DFT results

C₂CuNa (P4/mmm, no. 123)
functional: DFT-r2SCAN
ω_max: 1998 cm-1
mean vibrational frequency: 400 cm-1
Θ_D from the first moment of the phonon DOS: 767 K
largest gap in the vibrational density of states (VDOS): 1309 cm-1
vibrational energy at 0 K: 74.4 meV per atom
specific heat capacity at constant volume c_V (T = 298 K): 0.706 J g⁻¹ K⁻¹

F₆Li₂Mn (P3̄m1, no. 164)
functional: r2SCAN+U
ω_max: 713 cm-1
highest LO phonon frequency at Γ: 707 cm-1
mean vibrational frequency: 337 cm-1
Θ_D from the first moment of the phonon DOS: 646 K
largest gap in the vibrational density of states (VDOS): 22 cm-1
vibrational energy at 0 K: 62.6 meV per atom

BiIrMnO₆ (P4₂nm, no. 102)
functional: r2SCAN+U
remark: may be too low, without LO-TO splitting
ω_max: 664 cm-1

wurtzite CdO (P63mc)
functional: DFT-r2SCAN
remark: may be too low, without LO-TO splitting
ω_max: 478 cm-1

Lu2CCl2 (R-3m)
functional: r2SCAN+rVV10
ω_max: 595 cm-1
highest LO phonon frequency at Γ: 590 cm-1
mean vibrational frequency: 223 cm-1
Θ_D from the first moment of the phonon DOS: 427 K
largest gap in the vibrational density of states (VDOS): 77 cm-1
vibrational energy at 0 K: 41.4 meV per atom

Ag₂S₃Si (P2₁/c, no. 14)
functional: DFT-r2SCAN
ω_max: 592 cm-1
mean vibrational frequency: 211 cm-1
Θ_D from the first moment of the phonon DOS: 404 K
largest gap in the vibrational density of states (VDOS): 90 cm-1
vibrational energy at 0 K: 39.2 meV per atom
specific heat capacity at constant volume c_V (T = 298 K): 0.390 J g⁻¹ K⁻¹

KLaO₃Pd (C2/m, no. 12)
functional: DFT-r2SCAN
ω_max: 689 cm-1
highest LO phonon frequency at Γ: 689 cm-1
mean vibrational frequency: 256 cm-1
Θ_D from the first moment of the phonon DOS: 492 K
largest gap in the vibrational density of states (VDOS): 42 cm-1
vibrational energy at 0 K: 47.7 meV per atom

La₂O₅Si (C2/c, no. 15)
functional: DFT-r2SCAN
ω_max: 1018 cm-1
highest LO phonon frequency at Γ: 1018 cm-1
mean vibrational frequency: 371 cm-1
Θ_D from the first moment of the phonon DOS: 711 K
largest gap in the vibrational density of states (VDOS): 283 cm-1
vibrational energy at 0 K: 69.0 meV per atom

S₄Sc₂Sr (Pnma, no. 62)
functional: DFT-r2SCAN
ω_max: 397 cm-1
highest LO phonon frequency at Γ: 397 cm-1
mean vibrational frequency: 209 cm-1
Θ_D from the first moment of the phonon DOS: 400 K
largest gap in the vibrational density of states (VDOS): 0 cm-1
vibrational energy at 0 K: 38.8 meV per atom

CrLuO₄ (I4₁22, no. 98)
functional: r2SCAN+U
ω_max: 947 cm-1
mean vibrational frequency: 372 cm-1
Θ_D from the first moment of the phonon DOS: 713 K
largest gap in the vibrational density of states (VDOS): 293 cm-1
vibrational energy at 0 K: 69.2 meV per atom
specific heat capacity at constant volume c_V (T = 298 K): 0.387 J g⁻¹ K⁻¹

Cu₃Mn₄O₁₂Sr (Im3̄, no. 204)
functional: r2SCAN+U
remark: may be too low, without LO-TO splitting
ω_max: 680 cm-1

LaMoO4F (C2/m)
functional: DFT-r2SCAN
ω_max: 990 cm-1
highest LO phonon frequency at Γ: 990 cm-1
mean vibrational frequency: 330 cm-1
Θ_D from the first moment of the phonon DOS: 634 K
largest gap in the vibrational density of states (VDOS): 328 cm-1
vibrational energy at 0 K: 61.5 meV per atom